Simulation summary

Compound & Space group & Case & Functional & Remark & Formation energy [eV] \\
\hline
thiospinel NiCo₂S₄ & - & neutral S-on-Ni antisite (SNi), 28-atom simulation cell, with respect to the elemental phases & DFT (PBEsol) & - & 3.21 \\
BaCaZnSb₂ & Cmc2₁, #36 & neutral vacancy on the Sb sublattice (VSb) (8-fold site), 30-atom simulation cell, with respect to the elemental phases & vdW-DF3-opt1 & doubtful: it includes the strain energy of another functional's geometry & 2.92 \\
Nb₁₄PtSn & Cmmm, #65 & neutral vacancy on the Nb sublattice (VNb) (site 3 of 6), 32-atom simulation cell, with respect to the elemental phases & PET-OMat-S (machine-learned potential) & - & 3.52 \\
Ni₂Cu₇ & P3̄1m, #162 & neutral Ni-on-Cu antisite (NiCu) (next to 6 Cu and 6 Ni), 27-atom host supercell, Ni-rich regime & r2SCAN meta-GGA & - & 0.07 \\
Zr₄NiGe & I422, #97 & neutral vacancy on the Ge sublattice (VGe), 24-atom simulation cell, with respect to the elemental phases & DFT-LDA & doubtful: it includes the strain energy of another functional's geometry & 3.87 \\
Ge₂Si & C222₁, #20 & neutral Ge-on-Si antisite (GeSi), 24-atom host supercell, Ge-rich regime & r2SCAN meta-GGA & - & 0.53 \\
Ba₄SrSn₃O₁₂ & Im3̄m, #229 & neutral vacancy on the Sn sublattice (VSn), 40-atom simulation cell, with respect to the elemental phases & r2SCAN meta-GGA & - & 12.87 \\
Ca₃MgO₄ & P4/mmm, #123 & neutral Mg-on-Ca antisite (MgCa) (site 2 of 2), 32-atom simulation cell, with respect to the elemental phases & HSE06 hybrid DFT & doubtful: it includes the strain energy of another functional's geometry & 0.75 \\